Simulation summary

(100)-oriented monoclinic Cu5In3O4 surface [No. 3], film thickness 4.5 Å | SevenNet-0 (machine-learned potential) | surface energy σ: 0.58 J m⁻²
(110)-oriented cubic CdAg2Li surface [No. 225], film thickness 4.6 Å | r²SCAN (remark: doubtful: it includes the strain energy of another functional's geometry) | surface energy σ: 0.74 J m⁻²
(11-20)-oriented hexagonal W2TaN3 surface [No. 187], film thickness 8.7 Å | rev-vdW-DF2 (remark: doubtful: it includes the strain energy of another functional's geometry) | surface energy σ: 2.39 J m⁻²
HfMoAs4 [Cm], (010) surface, 5.0 Å film | GGA-PBEsol | surface energy σ: 1.67 J m⁻²